TaNbN (space group P31m) / r²SCAN / shear elastic modulus: 148.9 GPa / Young's modulus of elasticity: 381 GPa
Ba2MoO6Pd (space group No. 225) / GGA-PBE / calculated direct gap Eg^dir: 0.70 eV